Computed values

DD-PBE0 on HSE06 geometries predicts that the Si(In)–Vac(P) complex in indium phosphide InP (charge +1, spin 1/2, about Cs symmetry, nucleus: P with 4 In at 2.55 to 2.57 Å, 6.27 Å from the atom with the most spin) has a Voronoi atomic spin population ρ of 0.019 electrons.

r2SCAN predicts that an O atom (bonded to 1 In and 2 Zn; 3.61 Å from the defect) at interstitial H (charge -1; as H on metal; nearest metals In at 1.8 Å, Zn at 2.5 Å, Zn at 2.6 Å, Zn at 2.7 Å and Zn at 3.2 Å) in a-In-Zn-O (cation ratio In:Zn = 1:3) (remark: such values missed their lab check; a learned potential made the glass; usually not the lowest form at this charge) has a ¹⁷O quadrupolar coupling constant C_Q of 4.46 MHz and a η_Q of 0.78.

optB88-vdW//rev-vdW-DF2 predicts that the reaction HCOOH* → CHOH* + O* on Ru(10-15) precovered with 2.4 Me-amd per nm² (1.69 nm² cell, Me-amd: N,N'-dimethylacetamidinate) (remark: not checked against measurements) has a reaction energy at infinite separation of the adsorbed species of -0.63 eV.

RPBE gives Ta diffusion along the Σ5 (210)[001] symmetric tilt grain boundary in fcc Rh (remark: the same calculation in r2SCAN missed its lab check) an E_m(Ta_Rh–V_Rh) along [001] of 1.09 eV, an E_m(Ta_Rh–V_Rh) along [1-20] of 1.30 eV, a migration activation energy E_m of interstitial(cy) Ta parallel to [001] of 1.19 eV and a migration activation energy E_m of interstitial(cy) Ta parallel to [1-20] of 1.48 eV.

r2SCAN predicts that HfB2 (P6/mmm) (AlB2-type structure, in tension along [2-1-10], other stresses relaxed) has a transverse strain ε_⊥ orthogonal to [0001] and the load under an applied tensile strain of 1% of 0.0 %, a transverse strain ε_⊥ orthogonal to [0001] and the load under an applied tensile strain of 2.5% of -0.1 %, a transverse strain ε_⊥ orthogonal to [0001] and the load under an applied tensile strain of 5% of -0.3 %, a transverse strain ε_⊥ orthogonal to [0001] and the load under an applied tensile strain of 7.5% of -0.3 % and a transverse strain ε_⊥ orthogonal to [0001] and the load under an applied tensile strain of 10% of -0.3 %.

r2SCAN predicts that an O atom (bonded to 2 Ga and 1 Zn; to 3 Ga and 1 Zn without the defect; 3.29 Å from the defect) at interstitial H (charge -1; as H on metal; nearest metals Zn at 1.6 Å, Ga at 1.7 Å, Ga at 3.2 Å, Ga at 3.5 Å and Zn at 3.6 Å) in amorphous 2:3:1 indium-gallium-zinc oxide (remark: such values missed their lab check; a learned potential made the glass; usually not the lowest form at this charge; the sign means little, as η is near 1) has a ¹⁷O quadrupolar coupling constant C_Q of 3.74 MHz and a η_Q of 0.94.

RPBE//r²SCAN+rVV10 predicts that the etch step *La + *OH + HF(g) → *La-F + H2O(g) (HF turning OH into H2O; once the site has reacted with 1 HF) on unpassivated hexagonal La2O3(0001) (simulation box with 1.20 nm² in-plane area) (remark: not checked against measurements; other bonds change too) has an overall reaction energy at the best site identified (reactants and products both separated) of -0.87 eV.

HSE06 gives an O vacancy with added N near the interface of Al2O3 on cation-terminated In0.5Ga0.5As(001) (0.1 Å into the In0.5Ga0.5As from interface 1, the upper cation-terminated (001) face of In0.5Ga0.5As against Al2O3) (remark: one site in one model) a net spin magnetic moment in charge state -1 of 0.00 Bohr magnetons, a shortest bond length of the N atom, to Al, charge state -1 of 1.792 Å and a q_IAO(N), charge state -1 of -1.03 e.

r²SCAN+rVV10 gives the band of the O-H stretch of OH bonded to Mo and two Zr (one mode per cell) at the reacting site after the step O-H* + MoO2Cl2 → O-MoO2Cl* + HCl on hydroxylated monoclinic ZrO2(001), with 7.5 bridging OH per nm² (1.1 nm² cell) (remark: such values missed their lab check in r2SCAN+rVV10; the product may have lower forms) a ν̃_harm of 3755 cm-1, an anharmonic wavenumber estimated from a Morse potential of 3567 cm-1 and a vibrational wavenumber in the harmonic approximation with hydrogen exchanged for deuterium of 2733 cm-1.

HSE06 at r²SCAN's lattice predicts that the P(Si)–F(i) complex in zinc-blende SiGe (an ordered alloy, charge 0, Cs symmetry, local vibrational mode: the highest of 7, mostly of atoms other than the defect's F and P) has a harmonic vibrational frequency (64-site supercell, single k-point) of 438 cm-1.

r2SCAN gives a single additional Ir atom in tantalum nitride TaN (#187) (occupying a N site after displacing its N atom) a Bader charge on Ir of -1.02 e, a μ(Ir) of 0 Bohr magnetons, a relaxation volume of 27.4 Å³, a closest Ir-N contact of 2.00 Å and a closest Ir-Ta contact of 2.37 Å.

r²SCAN+rVV10 gives Ag_1 on clean TaC(100) a shortest adatom–C bond length at the saddle point of the hop with the lowest activation energy of 2.35 Å, an adatom height at the transition state of the easiest hop, relative to the clean surface's outermost atom of 2.19 Å, a Bader charge at the transition state of the lowest-barrier hop of -0.15 e and an unsigned Hirshfeld spin moment of the adatom in the transition state for the easiest hop of 0.00 Bohr magnetons.

PBEsol on HSE06 geometries predicts that Rh on Ga's site in β-Ga2O3 (C2/m) (charge +2, spin 1, on the Ga site with 6 O at a mean 2.00 Å, about Cs symmetry, nucleus: Rh with 6 O at 1.91 to 2.01 Å, part of the defect and with the most spin) (remark: transition-metal guests' couplings missed their lab check; the orbital term is left out, and may be large) has an isotropic ¹⁰³Rh hyperfine coupling a of 21.5 MHz and an anisotropic ¹⁰³Rh hyperfine constant b (A∥ = a + 2b) of -8.61 MHz.

r²SCAN+rVV10 predicts that a single H atom adsorbed on Pt(100) (remark: not checked against measurements) has an E_ads (vs. isolated atom, negative = bound) of -3.136 eV.

HSE06-D3(BJ)//r²SCAN+rVV10 gives the reaction O-Ta(OEt)4* + H2O → O-Ta(OH)(OEt)3* + EtOH (co-reactant's ligand exchange; following O-H* + Ta(OEt)5 → O-Ta(OEt)4* + EtOH; the grafted Ta is bonded to one O and one OH of the surface) on (101) surface of α-cristobalite SiO2 with 4.9 Q³ silanols per nm² (simulation box cross-sectional area: 1.63 nm2) a computed E_gap (thin slab, incl. surface states, before reaction) of 6.18 eV, an E_HOMO (slab, vs. vacuum, before reaction) of -7.38 eV, a pre-reaction slab LUMO (vs. vacuum) of -1.20 eV, a computed band gap E_g of the thin slab with surface states at the transition-state geometry of 6.36 eV, a computed thin-slab band gap including surface states after the reaction and removal of any gaseous product of 6.32 eV and a position of the slab's highest filled level on the vacuum scale following the reaction and release of any volatile product of -7.51 eV.

PBEsol on HSE06 geometries gives C on Al's site next to C on Al's site in α-Al2O3 (R-3c) (charge +3, spin 1/2, about C1 symmetry, nucleus: Al with 5 O at 1.82 to 1.99 Å, 1.99 Å from the atom with the most spin) (remark: the isotropic part lacks core polarization) an isotropic component of the aluminum-27 hyperfine interaction of -11.7 MHz and a ²⁷Al dipolar hyperfine coupling b (A_∥ = a_iso + 2b) of 0.59 MHz.

DD-PBE0 on HSE06 geometries predicts that the Ca(Hf)–Cu(i) complex in monoclinic HfO2 (#14) (charge +2, spin 1/2, about C1 symmetry, nucleus: Cu with 4 O at 1.80 to 1.83 Å, 1 Ca at 2.56 Å and 1 Hf at 2.60 Å, part of the defect, 3.86 Å from the atom with the most spin) (remark: not checked against measurements) has a ⁶³Cu quadrupole coupling constant C_Q of 64.5 MHz.

r2SCAN predicts that a Zn atom (bonded to 4 O; 3.40 Å from the defect) at an O vacancy holding two H (charge 0; as two H on metals; the missing O was bonded to 1 In, 1 Ga and 2 Zn; nearest metals Ga at 1.6 Å, Zn at 1.9 Å, In at 2.5 Å, Zn at 2.7 Å and Zn at 3.4 Å) in amorphous In-Ga-Zn oxide (In:Ga:Zn = 4:2:3) (remark: not checked against measurements; a learned potential made the glass; with the core hole its sign may differ) has a Zn 1s binding energy shift in the initial-state approximation, relative to the Zn mean in the pristine film of -0.25 eV and an initial-state zinc 1s core-electron binding energy minus that of the same atom without the defect of -0.01 eV.

transition-state theory on RPBE with r²SCAN+rVV10's prefactor gives a single Cr atom adsorbed on W(110) (remark: the same calculation in r2SCAN+rVV10 missed its lab check on barriers; functionals disagree on its spin) an adatom hop rate per path along the easy diffusion direction at 25 °C of 150000 s⁻¹, an adatom hop rate per path along the easy diffusion direction at 100 °C of 4.3e+06 s⁻¹, an adatom hop rate per path along the easy diffusion direction at 250 °C of 2e+08 s⁻¹ and an adatom hop rate per path along the easy diffusion direction at 400 °C of 1.7e+09 s⁻¹.

LAK on r²SCAN geometries predicts that an O atom (bonded to 1 Ga and 3 Zn; 3.83 Å from the defect) at an O vacancy holding one H (charge -1; as H on metal; the missing O was bonded to 2 In, 1 Ga and 1 Zn; nearest metals In at 1.8 Å, Zn at 1.9 Å, Ga at 2.3 Å, In at 2.6 Å and Zn at 3.0 Å) in amorphous-phase InGaZnO4 (remark: such values missed their lab check; a learned potential made the glass; it may ionize in a larger cell; metals trap two of the electrons, and in HSE06 such forms are almost never as stable as charge +1) has a ¹⁷O quadrupolar coupling constant C_Q of 4.72 MHz.

r²SCAN+rVV10 predicts that initially bare NiSi(010), in the setting Pnma, whose b is the shortest axis, after adsorbing 3.5 S per nm² (1.13 nm² cell) (remark: a rebuilt layer, which a real surface needn't reach; from a provisional projection; the starting surface has a lower form) has a mean sulfur–nickel ICOHP for newly added sulfur bonded to 1 nickel and 2 silicon of -1.31 eV, a mean sulfur–nickel bond order ICOBI for newly added sulfur bonded to 1 nickel and 2 silicon of 0.24, an average ICOHP per S–Si bond, added S bound to 1 Ni and 2 Si of -5.57 eV and a mean S–Si BO from ICOBI for added S bound to 1 Ni and 2 Si of 0.80.

r²SCAN with HSE06 band edges predicts that a K(i) center in hafnium zirconium oxide HfZrO4 (#2) (ordered phase of the alloy, optimal growth conditions for incorporation, K chemical potential -0.03 eV relative to its elemental reference) (remark: a lower state may be missing; not checked against measurements) has a formation energy in the +1 charge state with the Fermi level at the valence band maximum of 1.35 eV, a formation energy in the 0 charge state with the Fermi level at the valence band maximum of 6.03 eV and a formation energy (E_F = E_g/2) of 4.04 eV.

HSE06 gives a Si vacancy with added 3 H near the interface of pseudomorphic Si0.75Ge0.25 on Si(001) (Si side of interface 1, d = 3.4 Å) (remark: one site in one model; not checked against measurements) a total detachment energy of 3 H to free atoms at unchanged charge state +1 of 9.13 eV, a total detachment energy of 3 H to free atoms at unchanged charge state -1 of 8.91 eV and an energy to remove 3 H atoms to the free-atom limit, Fermi level at the bottom of the Si0.75Ge0.25 conduction band of 8.60 eV.

optB86b-vdW on r²SCAN geometries gives a Hf(Al) center in Os-Al compound OsAl (#221) (remark: not checked against measurements) a defect formation energy of dissolved Hf, chemical potentials fixed by bulk Hf and bulk Al of -0.45 eV.

PBE0-D3(BJ) on r²SCAN+rVV10 geometries gives the reaction Ge-S + NH3 → Ge-NH2 + H-S of one molecule with one Ge-S bond in vitreous GeS2 (one site picked for a low-lying product, d(Ge–S) = 2.42 Å, ∠Ge–S–Ge = 89°, attacked Ge bound to 2 S, leaving S to 2 Ge) (remark: a learned potential made the glass) a computed Γ-point band gap of the cell before the molecule is introduced of 3.00 eV and a computed Γ-point band gap of the supercell in the pre-reaction complex of 3.06 eV.

HSE06 gives Ga on Si's site near the interface of Si3N4 on the polar faces of Al0.25Ga0.75N (2.8 Å into the amorphous Si3N4 from interface 2, the N face, (000-1), of Al0.25Ga0.75N against Si3N4, at a site bonded to 4 N) (remark: one site in one model; one charge is only metastable; the glass itself may hold the carrier; not converged with the cell's size; this method missed its lab check; includes rebonding) a vertical CTL from q = -3 to q = -2 with respect to the Al0.25Ga0.75N VBM of 2.36 eV, a relaxation energy after the vertical transition from charge -3 to -2 of 1.92 eV and a total mass-weighted displacement, -2/-3 of 7.8 amu^½ Å.

rev-vdW-DF2 gives the reaction CH3C(C)CH3* → CH3C(C)CH2* + H* on Al-terminated D023-ZrAl3(110) (remark: this method missed its lab check) a barrier height from the adsorbed reactant to the transition state of 1.28 eV.

RPBE predicts that beryllium diffusion along the CSL heterointerface of Rh(111) and O-terminated low-quartz SiO2(0001) (13:4 supercell match, relative rotation 13.9°, with the strain (-1.5% and -1.5%) applied to SiO2) (remark: the same calculation in r2SCAN missed its lab check; an idealized interface) has an E_seg relative to the most stable bulk Rh site (negative = bound) of -2.97 eV.

r²SCAN+rVV10 gives the reaction Al-O + HCl → Al-Cl + H-O of one molecule with one Al-O bond in vitreous Zr2Al2O7 (mean of representative bonds, n = 3) (remark: this method missed its lab check on reaction energies; a learned potential made the glass; the search is unsure in glasses with a metal; many such bonds gave no path; at some sites the attacked bond doesn't fully break; at some sites it includes a lasting rearrangement of the glass) an energy of reaction from the separated gas molecule and glass, negative when energetically favored of 1.76 eV.

r2SCAN predicts that Ta migration along the coincidence-lattice interface of Cu(111) with Si-terminated 3C-SiC(111) (13:9 supercell match, relative rotation 13.9°, with the strain (-1.4% and -1.4%) applied to SiC) (remark: this method missed its lab check; an idealized interface) has a [-101] diffusion activation energy, migration plus any defect formation of 3.02 eV, a [1-21] diffusion activation energy, migration plus any defect formation of 3.02 eV, an activation energy in the easiest direction minus the bulk value of 1.14 eV and an E_a,gb(min) − E_a,bulk + ΔE_seg of 0.07 eV.

HISS predicts that an In vacancy near the interface of Al2O3 on In-terminated InP(001) (0.2 Å into the InP from interface 1, the upper cation-terminated (001) face of InP against Al2O3, at a site bonded to 3 O + 2 P) (remark: one site in one model; a metastable level in HSE06; includes a wider rearrangement of the stack; not converged with the cell's size; the same calculation in HSE06 missed its lab check) has a (0/-1) charge transition level above the VBM of InP of 1.35 eV.

r²SCAN+rVV10 predicts that the band of the C-C stretch of CH3 bonded to C (mixed with the C-C stretch of CH bonded to two C; the higher in wavenumber of 2 such; 2 modes per cell) at the reacting site after the step Si-H* + Ir(acac)3 → Si-Ir(acac)2* + Hacac on H–Si(100)(2×1) with one Si–H bond per dimer atom (computational cell 1.2 nm² in area) (remark: the product may have lower forms) has a harmonic freq. (intensity-weighted avg.) of 1291 cm-1 and a vibrational wavenumber in the harmonic approximation with hydrogen exchanged for deuterium of 1309 cm-1.